Relaxed structures from a DFT study of the etch step (*Ge)2(*GeH)GeBr + HBr(g) → (*Ge)2GeBr2 + *GeH2 (HBr breaking the Ge-Ge dimer bond) on Ge(100)-(2×1), with one H on each dimer atom

They can include metastable forms, forms that only their symmetry keeps from distorting, and reference structures, such as a clean host or a free molecule. Many lattices were held, and may come from another functional. Learned potentials proposed many of the starting structures, and made any amorphous part.

A slab (2 Br, 56 Ge and 24 H atoms), relaxed in r2SCAN+rVV10 with the first 32 atoms held:
82
Lattice="11.3135 0 0 0 11.3135 0 0 0 27.5" pbc="T T F"
H 3.677 0.849 6.007
H 9.331 0.846 6
H 4.808 1.98 6.007
H 10.467 1.982 6
H 0.846 3.674 6
H 6.505 3.677 6.007
H 1.982 4.811 6
H 7.637 4.808 6.007
H 3.674 6.503 6
H 9.334 6.505 6.007
H 4.811 7.639 6
H 10.465 7.637 6.007
H 0.849 9.334 6.007
H 6.503 9.331 6
H 1.98 10.465 6.007
H 7.639 10.467 6
Ge 2.828 0 6.937
Ge 8.485 0 6.937
Ge 0 2.828 6.937
Ge 5.657 2.828 6.937
Ge 2.828 5.657 6.937
Ge 8.485 5.657 6.937
Ge 0 8.485 6.937
Ge 5.657 8.485 6.937
Ge 1.414 1.414 8.352
Ge 7.071 1.414 8.352
Ge 4.243 4.243 8.352
Ge 9.899 4.243 8.352
Ge 1.414 7.071 8.352
Ge 7.071 7.071 8.352
Ge 4.243 9.899 8.352
Ge 9.899 9.899 8.352
Ge 11.29 0.025 9.763
Ge 8.509 2.806 9.765
Ge 2.804 2.851 9.763
Ge 0.018 5.635 9.762
Ge 5.636 5.68 9.761
Ge 2.848 8.468 9.765
Ge 8.463 8.504 9.767
Ge 5.679 11.29 9.76
Ge 4.238 1.408 11.088
Ge 7.074 4.246 11.093
Ge 9.898 7.068 11.102
Ge 1.411 9.904 11.094
Ge 9.9 1.416 11.269
Ge 1.406 4.241 11.262
Ge 4.247 7.073 11.26
Ge 7.073 9.903 11.264
Ge 5.661 2.82 12.445
Ge 2.828 -0.001 12.464
Ge 8.488 5.648 12.479
Ge 11.311 8.491 12.46
Ge 11.312 2.828 12.74
Ge 2.819 5.667 12.709
Ge 5.653 8.496 12.728
Ge 8.488 11.312 12.734
Ge 1.498 1.331 14.028
Ge 6.983 1.494 14.021
Ge 4.294 4.143 13.982
Ge 7.174 7.028 14.028
Ge 1.333 7.158 14.012
Ge 9.984 9.818 14.032
Ge 4.159 9.984 14.031
Ge 9.824 4.326 14.056
Ge 6.181 5.116 15.198
Ge 5.126 0.533 15.295
Ge 3.359 2.299 15.294
Ge 7.96 3.336 15.307
Ge 10.809 6.192 15.303
Ge 9.038 7.959 15.32
Ge 2.303 9.007 15.292
Ge 0.537 10.781 15.296
H 5.513 0.158 16.743
H 2.981 2.711 16.733
H 11.256 5.819 16.729
H 2.683 8.614 16.737
H 0.154 11.164 16.743
H 8.276 2.954 16.759
H 8.638 8.356 16.756
Br 5.341 5.745 17.338
H 7.437 5.644 18.304
Br 8.826 5.509 18.687

A slab (2 Br, 56 Ge and 24 H atoms), relaxed in r2SCAN+rVV10 with the first 32 atoms held:
82
Lattice="11.3135 0 0 0 11.3135 0 0 0 27.5" pbc="T T F"
H 3.677 0.849 6.007
H 9.331 0.846 6
H 4.808 1.98 6.007
H 10.467 1.982 6
H 0.846 3.674 6
H 6.505 3.677 6.007
H 1.982 4.811 6
H 7.637 4.808 6.007
H 3.674 6.503 6
H 9.334 6.505 6.007
H 4.811 7.639 6
H 10.465 7.637 6.007
H 0.849 9.334 6.007
H 6.503 9.331 6
H 1.98 10.465 6.007
H 7.639 10.467 6
Ge 2.828 0 6.937
Ge 8.485 0 6.937
Ge 0 2.828 6.937
Ge 5.657 2.828 6.937
Ge 2.828 5.657 6.937
Ge 8.485 5.657 6.937
Ge 0 8.485 6.937
Ge 5.657 8.485 6.937
Ge 1.414 1.414 8.352
Ge 7.071 1.414 8.352
Ge 4.243 4.243 8.352
Ge 9.899 4.243 8.352
Ge 1.414 7.071 8.352
Ge 7.071 7.071 8.352
Ge 4.243 9.899 8.352
Ge 9.899 9.899 8.352
Ge 11.295 0.021 9.757
Ge 8.508 2.809 9.765
Ge 2.82 2.854 9.762
Ge 0.015 5.644 9.768
Ge 5.628 5.684 9.77
Ge 2.848 8.464 9.77
Ge 8.462 8.486 9.753
Ge 5.664 11.309 9.758
Ge 4.251 1.438 11.123
Ge 7.069 4.247 11.098
Ge 9.875 7.057 11.122
Ge 1.412 9.901 11.097
Ge 1.455 4.277 11.241
Ge 7.041 9.869 11.203
Ge 9.907 1.413 11.251
Ge 4.236 7.068 11.282
Ge 2.829 0.008 12.463
Ge 5.699 2.84 12.508
Ge 8.451 5.635 12.517
Ge 0 8.473 12.457
Ge 8.475 11.234 12.625
Ge 0.052 2.862 12.657
Ge 5.625 8.514 12.728
Ge 2.836 5.675 12.787
Ge 7.011 1.346 13.938
Ge 1.5 1.383 13.983
Ge 9.904 4.315 13.98
Ge 7.153 7.068 14.049
Ge 9.952 9.816 13.971
Ge 4.335 4.13 14.097
Ge 1.318 7.191 14.071
Ge 4.113 9.982 14.056
Ge 8.289 2.97 15.171
H 7.126 3.989 15.208
Ge 0.428 10.896 15.21
Ge 5.145 0.5 15.293
Ge 3.366 2.258 15.324
Ge 10.775 6.187 15.312
Ge 9.031 7.983 15.312
Ge 2.168 9.144 15.301
Ge 5.769 5.625 15.498
Br 4.005 6.818 16.514
H 8.633 2.608 16.618
H 0.02 11.286 16.65
H 5.566 0.137 16.734
H 8.653 8.398 16.748
H 2.972 2.626 16.771
H 11.142 5.787 16.757
H 2.395 8.957 16.813
Br 6.903 5.298 17.564

A slab (2 Br, 56 Ge and 24 H atoms), relaxed in r2SCAN+rVV10 with the first 32 atoms held:
82
Lattice="11.3135 0 0 0 11.3135 0 0 0 27.5" pbc="T T F"
H 3.677 0.849 6.007
H 9.331 0.846 6
H 4.808 1.98 6.007
H 10.467 1.982 6
H 0.846 3.674 6
H 6.505 3.677 6.007
H 1.982 4.811 6
H 7.637 4.808 6.007
H 3.674 6.503 6
H 9.334 6.505 6.007
H 4.811 7.639 6
H 10.465 7.637 6.007
H 0.849 9.334 6.007
H 6.503 9.331 6
H 1.98 10.465 6.007
H 7.639 10.467 6
Ge 2.828 0 6.937
Ge 8.485 0 6.937
Ge 0 2.828 6.937
Ge 5.657 2.828 6.937
Ge 2.828 5.657 6.937
Ge 8.485 5.657 6.937
Ge 0 8.485 6.937
Ge 5.657 8.485 6.937
Ge 1.414 1.414 8.352
Ge 7.071 1.414 8.352
Ge 4.243 4.243 8.352
Ge 9.899 4.243 8.352
Ge 1.414 7.071 8.352
Ge 7.071 7.071 8.352
Ge 4.243 9.899 8.352
Ge 9.899 9.899 8.352
Ge 11.289 0.025 9.763
Ge 8.509 2.805 9.764
Ge 2.803 2.853 9.763
Ge 0.019 5.635 9.76
Ge 5.635 5.681 9.762
Ge 2.848 8.466 9.765
Ge 8.462 8.507 9.765
Ge 5.679 11.291 9.759
Ge 4.24 1.411 11.087
Ge 7.075 4.246 11.092
Ge 9.899 7.07 11.096
Ge 1.411 9.902 11.095
Ge 9.898 1.414 11.269
Ge 1.406 4.243 11.262
Ge 4.246 7.074 11.261
Ge 7.071 9.903 11.262
Ge 5.662 2.822 12.449
Ge 2.829 0 12.461
Ge 8.491 5.651 12.47
Ge 11.31 8.489 12.462
Ge 11.312 2.829 12.735
Ge 2.817 5.667 12.713
Ge 5.655 8.496 12.725
Ge 8.486 11.309 12.734
Ge 1.495 1.33 14.023
Ge 6.986 1.493 14.022
Ge 4.293 4.145 13.989
Ge 9.825 4.325 14.044
Ge 7.174 7.025 14.019
Ge 1.332 7.158 14.018
Ge 9.98 9.814 14.032
Ge 4.161 9.984 14.027
Ge 6.191 5.112 15.191
Ge 5.126 0.533 15.292
Ge 3.355 2.297 15.291
Ge 7.968 3.337 15.299
Ge 10.805 6.186 15.303
Ge 9.035 7.952 15.316
Ge 2.302 9.012 15.29
Ge 0.533 10.782 15.291
H 5.51 0.159 16.741
H 2.977 2.702 16.732
H 11.231 5.806 16.734
H 2.685 8.627 16.736
H 0.152 11.167 16.738
H 8.282 2.985 16.76
H 8.628 8.34 16.753
Br 5.445 5.721 17.366
H 7.561 5.58 18.362
Br 8.909 5.448 18.865

A slab (2 Br, 56 Ge and 24 H atoms), relaxed in r2SCAN+rVV10 with the first 32 atoms held:
82
Lattice="11.3135 0 0 0 11.3135 0 0 0 27.5" pbc="T T F"
H 3.677 0.849 6.007
H 9.331 0.846 6
H 4.808 1.98 6.007
H 10.467 1.982 6
H 0.846 3.674 6
H 6.505 3.677 6.007
H 1.982 4.811 6
H 7.637 4.808 6.007
H 3.674 6.503 6
H 9.334 6.505 6.007
H 4.811 7.639 6
H 10.465 7.637 6.007
H 0.849 9.334 6.007
H 6.503 9.331 6
H 1.98 10.465 6.007
H 7.639 10.467 6
Ge 2.828 0 6.937
Ge 8.485 0 6.937
Ge 0 2.828 6.937
Ge 5.657 2.828 6.937
Ge 2.828 5.657 6.937
Ge 8.485 5.657 6.937
Ge 0 8.485 6.937
Ge 5.657 8.485 6.937
Ge 1.414 1.414 8.352
Ge 7.071 1.414 8.352
Ge 4.243 4.243 8.352
Ge 9.899 4.243 8.352
Ge 1.414 7.071 8.352
Ge 7.071 7.071 8.352
Ge 4.243 9.899 8.352
Ge 9.899 9.899 8.352
Ge 11.291 0.025 9.763
Ge 8.509 2.806 9.765
Ge 2.806 2.851 9.764
Ge 0.022 5.632 9.761
Ge 5.634 5.68 9.763
Ge 2.847 8.467 9.765
Ge 8.463 8.506 9.762
Ge 5.678 11.293 9.759
Ge 4.24 1.411 11.095
Ge 7.072 4.244 11.093
Ge 9.901 7.069 11.091
Ge 1.414 9.905 11.097
Ge 9.904 1.419 11.267
Ge 1.41 4.238 11.263
Ge 4.24 7.071 11.261
Ge 7.071 9.903 11.256
Ge 2.824 0.006 12.472
Ge 5.66 2.827 12.458
Ge 8.491 5.652 12.464
Ge 0.001 8.484 12.456
Ge 0.009 2.825 12.743
Ge 2.816 5.659 12.719
Ge 5.65 8.496 12.715
Ge 8.492 11.309 12.721
Ge 6.989 1.479 14.015
Ge 4.292 4.146 14.009
Ge 9.836 4.332 14.036
Ge 7.163 7.024 14.003
Ge 1.329 7.152 14.02
Ge 9.986 9.819 14.015
Ge 4.159 9.979 14.023
Ge 1.497 1.33 14.052
Ge 6.186 5.129 15.209
Ge 5.133 0.521 15.29
Ge 3.37 2.288 15.307
Ge 7.953 3.354 15.254
Ge 10.782 6.207 15.299
Ge 9.015 7.97 15.287
Ge 2.304 9.003 15.286
Ge 0.532 10.766 15.295
H 5.525 0.141 16.736
H 8.255 3.019 16.738
H 8.619 8.355 16.729
H 2.687 8.617 16.731
H 0.142 11.105 16.747
H 3.029 2.686 16.758
H 11.163 5.861 16.752
H 9.968 2.944 17.352
Br 5.619 5.691 17.414
Br 0.062 2.842 17.605

A slab (2 Br, 56 Ge and 24 H atoms), relaxed in r2SCAN+rVV10 with the first 32 atoms held:
82
Lattice="11.3135 0 0 0 11.3135 0 0 0 27.5" pbc="T T F"
H 3.677 0.849 6.007
H 9.331 0.846 6
H 4.808 1.98 6.007
H 10.467 1.982 6
H 0.846 3.674 6
H 6.505 3.677 6.007
H 1.982 4.811 6
H 7.637 4.808 6.007
H 3.674 6.503 6
H 9.334 6.505 6.007
H 4.811 7.639 6
H 10.465 7.637 6.007
H 0.849 9.334 6.007
H 6.503 9.331 6
H 1.98 10.465 6.007
H 7.639 10.467 6
Ge 2.828 0 6.937
Ge 8.485 0 6.937
Ge 0 2.828 6.937
Ge 5.657 2.828 6.937
Ge 2.828 5.657 6.937
Ge 8.485 5.657 6.937
Ge 0 8.485 6.937
Ge 5.657 8.485 6.937
Ge 1.414 1.414 8.352
Ge 7.071 1.414 8.352
Ge 4.243 4.243 8.352
Ge 9.899 4.243 8.352
Ge 1.414 7.071 8.352
Ge 7.071 7.071 8.352
Ge 4.243 9.899 8.352
Ge 9.899 9.899 8.352
Ge 11.288 0.024 9.763
Ge 8.507 2.805 9.765
Ge 2.807 2.851 9.766
Ge 0.023 5.634 9.759
Ge 5.634 5.678 9.763
Ge 2.848 8.464 9.764
Ge 8.461 8.51 9.763
Ge 5.678 11.295 9.761
Ge 4.244 1.416 11.098
Ge 7.068 4.24 11.093
Ge 9.904 7.073 11.087
Ge 1.411 9.902 11.092
Ge 9.899 1.414 11.268
Ge 1.41 4.241 11.263
Ge 4.24 7.068 11.261
Ge 7.07 9.907 11.26
Ge 8.494 5.651 12.448
Ge 2.824 0.002 12.458
Ge 5.662 2.826 12.474
Ge -0.001 8.486 12.461
Ge 8.482 0.002 12.736
Ge 0.002 2.828 12.734
Ge 2.817 5.661 12.725
Ge 5.646 8.497 12.712
Ge 1.498 1.332 14.027
Ge 6.986 1.49 14.047
Ge 4.286 4.143 14.024
Ge 9.818 4.327 14.023
Ge 7.17 7.022 13.983
Ge 1.329 7.155 14.026
Ge 9.981 9.818 14.023
Ge 4.155 9.983 14.014
Ge 6.201 5.129 15.192
Ge 5.123 0.51 15.301
Ge 3.355 2.279 15.316
Ge 7.973 3.349 15.303
Ge 10.78 6.189 15.29
Ge 9.015 7.958 15.291
Ge 2.301 9.014 15.288
Ge 0.531 10.781 15.287
H 5.502 0.071 16.728
H 11.156 5.805 16.739
H 8.605 8.334 16.731
H 2.687 8.633 16.734
H 0.146 11.162 16.735
H 2.96 2.68 16.752
H 8.334 3.033 16.761
Br 5.585 5.909 17.357
H 5.706 3.798 18.333
Br 5.809 2.436 18.808
